Computed values

MoSi2-type AlAu2 by MACE-MPA-0 (machine-learned potential) => lowest optical phonon frequency at Γ (imaginary shown as negative) 84.38 cm-1